[PBEsol on HSE06 geometries] diamond cubic Si [Fd-3m], Al on Si's site next to a vacancy of Si, charge -2, spin 1/2, about C2h symmetry, nucleus: Si with 3 Si at 2.35 to 2.41 Å and 1 Al at 2.74 Å, with the most spin, mean of 4 alike: N↑ − N↓ in the atom's Voronoi cell = 0.102 electrons